{"formula": "LiNaS", "sg": "P6̄2m", "xc": "hybrid DFT (HSE06)", "theoretical direct gap E_g^dir [eV]": 4.21}
{"formula": "spinel Al₂ZnSe₄", "lab value": "Al2ZnSe4 (I-4): band gap = 3.68 eV (single crystal, 10 K, direct, from A exciton series limit, E||c, excitonic reflection spectra)", "xc": "hybrid DFT (HSE06)", "theoretical direct gap E_g^dir [eV]": 2.58}
{"formula": "VS", "sg": "P6₃/mmc", "xc": "hybrid DFT (HSE06)", "theoretical direct gap E_g^dir [eV]": 2.76}
{"formula": "Mo₄MnCoNiB₇N₇S₈Cl₆", "sg": "P3̄", "xc": "hybrid DFT (HSE06)", "theoretical direct gap E_g^dir [eV]": 1.85}